DFT results

Crystal; Symmetry; System; Method; Remark; Result; experimental value
intermetallic VMoZn₆; P4/mmm; +2.4% biaxial strain in the (100) plane, other dimensions held; DFT (PBE); -; density of electronic states g(E) within roughly 0.2 eV on either side of the Fermi level 0.332 states/eV per atom; -
Cu₃PSb; Pmm2; on the lattice of Cu3PAs; DFT (PBEsol); -; density of electronic states g(E) within roughly 0.2 eV on either side of the Fermi level 0.439 states/eV per atom; -
Mo3Fe3Sn2; Amm2; +2.4% uniaxial strain along [001]; DFT (PBEsol); -; "density of electronic states g(E) within roughly 0.2 eV on either side of the Fermi level 0.662 states/eV per atom; spin polarisation in the vicinity of the Fermi level -0.02 %; highest spin magnetic moment among all atomic sites 2.253 Bohr magnetons; strain-induced change in total energy 4.210 meV per atom; uniaxial stress (tension positive) 3.654 GPa"; -
intermetallic CaPd₂; Fd-3m; on the lattice of BaPd2; DFT (PBEsol); -; density of electronic states g(E) within roughly 0.2 eV on either side of the Fermi level 0.588 states/eV per atom; -
Ti; P6/mmm; -; DFT (PBE); -; "density of electronic states g(E) within roughly 0.2 eV on either side of the Fermi level 0.978 states/eV per atom; average Fermi velocity 2.214 10⁵ m/s; E − E_hcp -5.43 meV per atom"; -
bcc Fe; -; -; DFT (PBE); -; "density of electronic states g(E) within roughly 0.2 eV on either side of the Fermi level 0.959 states/eV per atom; average Fermi velocity 3.955 10⁵ m/s; spin polarisation in the vicinity of the Fermi level 47.87 %; VRH shear modulus G 88.45 GPa; Hill Young's modulus EH 230.2 GPa; single-crystal elastic constant C11 276.8 GPa"; shear modulus 81.6 GPa (bcc), Young's modulus 210 GPa (99% Fe), C11 242 GPa (bcc, extrapolated to 0 K)
Pt3Ni; Pm-3m; on the lattice of Fe3Ni; DFT (PBEsol); -; "density of electronic states g(E) within roughly 0.2 eV on either side of the Fermi level 1.285 states/eV per atom; spin polarisation in the vicinity of the Fermi level -26.39 %; highest spin magnetic moment among all atomic sites 0.378 Bohr magnetons"; -
Rh; -; -; rSCAN; -; "density of electronic states g(E) within roughly 0.2 eV on either side of the Fermi level 1.287 states/eV per atom; average Fermi velocity 6.211 10⁵ m/s"; -
ordered W₀.₄Mo₀.₆; C2/m; +2% uniaxial strain along [001], other dimensions held; DFT (PBE); -; "density of electronic states g(E) within roughly 0.2 eV on either side of the Fermi level 0.578 states/eV per atom; strain-induced change in total energy 7.774 meV per atom; uniaxial stress (tension positive) 7.797 GPa"; -
TiNb4Ru5; P4/mmm; +5.4% shear strain between [001] and [100]; r2SCAN meta-GGA; -; "density of electronic states g(E) within roughly 0.2 eV on either side of the Fermi level 0.906 states/eV per atom; strain-induced change in total energy 8.251 meV per atom; shear stress τ 3.404 GPa"; -
LiAuCuAl; F-43m; -; DFT (PBEsol); -; "density of electronic states g(E) within roughly 0.2 eV on either side of the Fermi level 0.260 states/eV per atom; average Fermi velocity 11.79 10⁵ m/s"; -
SrLuAl4Ge4; P2/m; -; DFT (PBE); -; density of electronic states g(E) within roughly 0.2 eV on either side of the Fermi level 0.211 states/eV per atom; -
hafnium nitride Hf₃N₂; R3m; +1.5% biaxial strain in the (0001) plane; r2SCAN meta-GGA; -; density of electronic states g(E) within roughly 0.2 eV on either side of the Fermi level 0.533 states/eV per atom; -
platinum iridium silicide Pt₃IrSi₄; Pm; -; DFT (PBEsol); -; density of electronic states g(E) within roughly 0.2 eV on either side of the Fermi level 0.245 states/eV per atom; -
silver gallium arsenide AgGa₂As₂; Cmmm; -; r2SCAN+rVV10; doubtful: the k-mesh, or the interpolation on it, may be too coarse; density of electronic states g(E) within roughly 0.2 eV on either side of the Fermi level 0.394 states/eV per atom; -
WTiSiGe; Pmm2; -; DFT-LDA; -; density of electronic states g(E) within roughly 0.2 eV on either side of the Fermi level 0.437 states/eV per atom; -